First-principles data

Ba2MnO4 (I4/mmm) was studied in r²SCAN+U, where its gain of the lowest order found, collinear or not, over the try's own equals 0.0 meV per magnetic atom, its gain of a non-collinear order with the crystal held equals 0.0 meV per magnetic atom, its gain of a non-collinear order over the lowest collinear one equals 0.0 meV per magnetic atom, its gain of a non-coplanar order over the lowest flat or collinear one equals 0.0 meV per magnetic atom, its lead of the lowest order, collinear or not, over parallel spins equals 27 meV per magnetic atom and its magnetisation with spins free to turn equals 0.00 T. Ti4O7 (P1, #1) was studied in r²SCAN+U, where its gain of the lowest order found, collinear or not, over the try's own equals 0.0 meV per magnetic atom, its gain of a non-collinear order with the crystal held equals 0.0 meV per magnetic atom, its gain of a non-collinear order over the lowest collinear one equals 0.0 meV per magnetic atom, its gain of a non-coplanar order over the lowest flat or collinear one equals 0.0 meV per magnetic atom, its lead of the lowest order, collinear or not, over parallel spins equals 2 meV per magnetic atom and its magnetisation with spins free to turn equals 0.00 T. Within r2SCAN, LaTaTcO6 (P1) is found to have a gain of the lowest order found, collinear or not, over the try's own of 13.6 meV per magnetic atom, a gain of a non-collinear order with the crystal held of 0.0 meV per magnetic atom, a gain of a non-collinear order over the lowest collinear one of 0.0 meV per magnetic atom, a gain of a non-coplanar order over the lowest flat or collinear one of 0.0 meV per magnetic atom, a lead of the lowest order, collinear or not, over parallel spins of 110 meV per magnetic atom and a magnetisation with spins free to turn of 0.00 T. Within r²SCAN+U, GaSc2Fe3O9 (P-3c1, #165) is found to have a gain of the lowest order found, collinear or not, over the try's own of 15.5 meV per magnetic atom, a gain of a non-collinear order with the crystal held of 19.6 meV per magnetic atom, an angle between the nearest spins that lie on no one line of 120 °, a gain of a non-collinear order over the lowest collinear one of 15.5 meV per magnetic atom, a gain of a non-coplanar order over the lowest flat or collinear one of 0.0 meV per magnetic atom and a lead of the lowest order, collinear or not, over parallel spins of 222 meV per magnetic atom. Within r²SCAN+U, FeOF (P63/mmc, #194) is found to have a gain of the lowest order found, collinear or not, over the try's own of 13.0 meV per magnetic atom, a gain of a non-collinear order with the crystal held of 18.6 meV per magnetic atom, an angle between the nearest spins that lie on no one line of 120 °, a gain of a non-collinear order over the lowest collinear one of 13.0 meV per magnetic atom, a gain of a non-coplanar order over the lowest flat or collinear one of 0.0 meV per magnetic atom and a lead of the lowest order, collinear or not, over parallel spins of 280 meV per magnetic atom. Within r²SCAN+rVV10, La4Tc3O14H4 (C2, #5) is found to have a gain of the lowest order found, collinear or not, over the try's own of 0.0 meV per magnetic atom, a gain of a non-collinear order with the crystal held of 0.0 meV per magnetic atom, a gain of a non-collinear order over the lowest collinear one of 0.0 meV per magnetic atom, a gain of a non-coplanar order over the lowest flat or collinear one of 0.0 meV per magnetic atom, a lead of the lowest order, collinear or not, over parallel spins of 39 meV per magnetic atom and a magnetisation with spins free to turn of 0.00 T. Within r²SCAN+U, Rh4FeCuLi2O9 (P-6m2, #187) is found to have a gain of the lowest order found, collinear or not, over the try's own of 21.2 meV per magnetic atom, a gain of a non-collinear order with the crystal held of 25.9 meV per magnetic atom, an angle between the nearest spins that lie on no one line of 120 °, a gain of a non-collinear order over the lowest collinear one of 21.2 meV per magnetic atom, a gain of a non-coplanar order over the lowest flat or collinear one of 0.0 meV per magnetic atom and a magnetisation with spins free to turn of 0.00 T. Bi3FeO6 (Cmc21) was studied in r²SCAN+U, where its gain of the lowest order found, collinear or not, over the try's own equals 0.0 meV per magnetic atom, its gain of a non-collinear order with the crystal held equals 0.0 meV per magnetic atom, its gain of a non-collinear order over the lowest collinear one equals 0.0 meV per magnetic atom, its gain of a non-coplanar order over the lowest flat or collinear one equals 0.0 meV per magnetic atom, its lead of the lowest order, collinear or not, over parallel spins equals 3 meV per magnetic atom and its magnetisation with spins free to turn equals 0.00 T. Rh3FeNa2O7 (P63/mmc, #194) was studied in r²SCAN+U, where its gain of the lowest order found, collinear or not, over the try's own equals 19.6 meV per magnetic atom, its gain of a non-collinear order with the crystal held equals 24.3 meV per magnetic atom, its angle between the nearest spins that lie on no one line equals 120 °, its gain of a non-collinear order over the lowest collinear one equals 19.6 meV per magnetic atom, its gain of a non-coplanar order over the lowest flat or collinear one equals 0.0 meV per magnetic atom and its magnetisation with spins free to turn equals 0.00 T. FeCsO2 (P21, #4) was studied in r²SCAN+U, where its gain of the lowest order found, collinear or not, over the try's own equals 18.1 meV per magnetic atom, its gain of a non-collinear order with the crystal held equals 15.5 meV per magnetic atom, its angle between the nearest spins that lie on no one line equals 134 °, its gain of a non-collinear order over the lowest collinear one equals 18.1 meV per magnetic atom, its gain of a non-coplanar order over the lowest flat or collinear one equals 0.0 meV per magnetic atom and its lead of the lowest order, collinear or not, over parallel spins equals 325 meV per magnetic atom. Within r2SCAN, VMgO2 (R-3m, #166) is found to have a gain of the lowest order found, collinear or not, over the try's own of 1.3 meV per magnetic atom, a gain of a non-collinear order with the crystal held of 31.4 meV per magnetic atom, an angle between the nearest spins that lie on no one line of 120 °, a gain of a non-collinear order over the lowest collinear one of 1.3 meV per magnetic atom, a gain of a non-coplanar order over the lowest flat or collinear one of 0.0 meV per magnetic atom and a lead of the lowest order, collinear or not, over parallel spins of 345 meV per magnetic atom. Within r²SCAN+U, Cu6PbO8 (Fm-3m, #225) is found to have a gain of the lowest order found, collinear or not, over the try's own of 0.0 meV per magnetic atom, a gain of a non-collinear order with the crystal held of 0.0 meV per magnetic atom, a gain of a non-collinear order over the lowest collinear one of 0.0 meV per magnetic atom, a gain of a non-coplanar order over the lowest flat or collinear one of 0.0 meV per magnetic atom, a lead of the lowest order, collinear or not, over parallel spins of 52 meV per magnetic atom and a magnetisation with spins free to turn of 0.00 T.